{"formula": "tetragonal Rb2CaCl4", "sg": "#139", "xc": "DFT-HSE06", "calculated minimum vertical gap between the valence and conduction bands [eV]": 6.40}